Pb₂TeSe (space group #26), (1 1 0) surface plane, slab thickness = 6.4 Å / DFT-PBEsol / surface energy γ 0.1 J m-2